According to r2SCAN+rVV10, the reaction O-H* + ZnEt2 → O-ZnEt* + C2H6 (first ligand exchange) on hydroxylated α-Al2O3(0001), with 5.1 terminal OH and 5.1 bridging OH per nm² (1.37 nm² cell) (remark: charges from the smooth valence density) has a Bader charge on the reacting H atom in the transition state of 0.47 e, a Bader charge on the reacting Zn atom in the transition state of 0.90 e and a Bader charge on the reacting C atom in the transition state of -0.47 e. According to r2SCAN+rVV10, the etch step *OH + *OH → *O + H2O(g) (H2O forming from OH and a neighbouring OH; once the site has reacted with 2 HCl) on clean IrO₂(110) (lateral cell area of 1.20 nm²) has a Bader charge of the reacting H atom at the transition state of 0.62 e. At the r2SCAN+rVV10 level, the reaction O-H* + SnMe(NMe2)3 → O-Sn(NMe2)3* + CH4 (first ligand exchange) on hydroxylated rutile SnO₂(110) (4.7 terminal OH nm⁻², 4.7 bridging OH nm⁻²) (1.29 nm² slab cell) (remark: sensitive to the slab's thickness) shows a Bader charge of the reacting H atom at the transition state of 0.49 e, a Bader charge of the reacting Sn atom at the transition state of 2.18 e and a Bader charge of the reacting C atom at the transition state of -0.46 e. At the r2SCAN+rVV10 level, the etch step *SH + *SH → *S + H2S(g) (H2S forming from SH and a neighbouring SH; once the site has reacted with 2 HF) on bare zinc-blende ZnS(110) (1.22 nm² cell) (remark: the saddle covers only a later part of the step; the saddle may be that of another motion) shows a Bader charge of the reacting H atom at the transition state of 0.16 e. According to r2SCAN+rVV10, the reaction Zn-O-H* + Ti(OMe)4 → Zn-O-Ti(OMe)3* + MeOH (next cycle's ligand exchange; following O-H* + ZnMe2 → O-ZnMe* + CH4 and then O-ZnMe* + H2O → O-Zn(OH)* + CH4; the grafted Zn is bonded to one O and one OH of the surface) on α-cristobalite SiO2(101) with 4.9 single silanols per nm² (1.63 nm² cell) (remark: charges from the smooth valence density) has a Bader charge on the reacting H atom in the transition state of 0.64 e and a Bader charge on the reacting Ti atom in the transition state of 2.26 e.